Computed values

We ran r2SCAN meta-GGA on Li3LuBr6 (C2) and found that its formation energy is -1.87 eV/atom.